DFT results

Task: estimate the HSE06 on r2SCAN geometries result for a Zn atom (neighbours O at 1.96, 2.02 and 2.04 Å; nearest metal Zn at 2.78 Å; 1.72 Å from the defect) with the most spin in its sphere at an O vacancy (charge +1; the missing O was bonded to 1 In and 2 Zn; nearest metals Zn at 1.7 Å, Zn at 1.9 Å, In at 2.4 Å, In at 3.4 Å and Zn at 3.6 Å) in amorphous In-Zn-O with In:Zn = 1:1 (remark: a learned potential made the glass; it may ionize in a larger cell; this form is never the stable one in HSE06).
Answer: site-projected s spin magnetisation (PAW sphere) 0.090 electrons, l = 1 projected spin population in the atom's PAW augmentation sphere 0.066 electrons and d component of the site-projected spin magnetisation (PAW sphere) -0.003 electrons

Q: What does r2SCAN give for an In atom (neighbours O at 2.08, 2.12, 2.18 and 2.27 Å; nearest metal Zn at 2.93 Å; 2.02 Å from the defect) with the most spin in its sphere at an O vacancy (charge +1; the missing O was bonded to 1 In and 2 Zn; nearest metals Zn at 1.9 Å, In at 2.0 Å, Zn at 2.9 Å, Zn at 3.3 Å and Zn at 3.4 Å) in amorphous In-Zn-O with In:Zn = 1:2 (remark: a learned potential made the glass; it may ionize in a larger cell; this form is never the stable one in HSE06)?
A: The site-projected s spin magnetisation (PAW sphere) is 0.080 electrons, the l = 1 projected spin population in the atom's PAW augmentation sphere is 0.046 electrons and the d component of the site-projected spin magnetisation (PAW sphere) is 0.011 electrons.

Task: estimate the r2SCAN result for an O atom (neighbours Ga at 1.87 Å (which has 4 O), Ga at 1.89 Å (3 O), Ga at 1.93 Å (4 O); 2.81 Å from the defect) at an O vacancy (charge +1; the missing O was bonded to 2 Ga and 1 Zn; nearest metals Ga at 1.8 Å, Zn at 2.1 Å, Ga at 2.6 Å, Zn at 3.2 Å and Ga at 3.5 Å) in amorphous Ga-Zn-O with Ga:Zn = 1:1 (remark: a learned potential made the glass; this form is never the stable one in HSE06).
Answer: site-projected s spin magnetisation (PAW sphere) 0.007 electrons and l = 1 projected spin population in the atom's PAW augmentation sphere 0.040 electrons

Q: What does HSE06 on r2SCAN geometries give for an In atom (neighbours O at 2.09, 2.12, 2.15, 2.17 and 2.21 Å; nearest metal Ga at 3.00 Å; 2.11 Å from the defect) at an O vacancy (charge +1; the missing O was bonded to 1 In, 1 Ga and 2 Zn; nearest metals Ga at 1.6 Å, In at 2.1 Å, Zn at 2.5 Å, Zn at 2.5 Å and Zn at 3.7 Å) in melt-quenched amorphous InGaZnO4 (quench rate 3 K/ps) (remark: a learned potential made the glass; this form is never the stable one in HSE06)?
A: The site-projected s spin magnetisation (PAW sphere) is 0.012 electrons, the l = 1 projected spin population in the atom's PAW augmentation sphere is 0.012 electrons and the d component of the site-projected spin magnetisation (PAW sphere) is 0.009 electrons.